Calculated properties

Formula, Symmetry, System, Theory, Result
Cu2ZnGeTe3S, "Cm, monoclinic", -, r²SCAN+rVV10, volume 24.4 A^3/atom
TbScGeSiH2, "Amm2, orthorhombic", -, DFT (r2SCAN), phonon-limited resistivity at room temperature along the most conductive direction (r2SCAN) 19.57 μΩ·cm; maximum-to-minimum directional resistivity ratio from the r²SCAN functional 2.09; ρ_ph(77 K) from Ziman's formula with r2SCAN 3.77 μΩ·cm; phonon-limited (1/ρ)(dρ/dT) at room temperature 0.420 % per K; Drude relaxation time at room temperature (r2SCAN) 16.3 fs; unscreened plasma frequency ω_p from the r²SCAN functional 3.27 eV
Cr3Rh2O12, "P2_1/c, monoclinic", -, r²SCAN+U, shear modulus μ 37 GPa; modulus of elasticity 85 GPa
Sn2GeS6, "P-31m, trigonal", "carriers: electrons, per-atom: 0.05", DFT (r2SCAN), "T_c at 0.05 e/atom electron doping (r2SCAN) 6.5 K; anisotropic T_c at a doping of 0.05 electrons per atom (r2SCAN) 6.5 K; e-ph coupling parameter for 0.05 excess electrons per atom using the r²SCAN functional 0.67; Allen-Dynes logarithmic average frequency ω_ln for n-type doping of 0.05 carriers per atom, calculated with r2SCAN 18.5 meV"